Computed values

Calculations on Si incorporated on the Co sublattice in Ta2Co (I4/mcm, #140) (1 in every 8 substituted) with MS-B86bl yield a density of states within about 0.4 eV of the Fermi level of 0.907 states/eV per atom.

Calculations on neutral Nb on the Ti site in TiNbAu (P4/nmm, #129) (24-site supercell) with PBEsol yield a density of states within about 0.4 eV of the Fermi level of 0.868 states/eV per atom.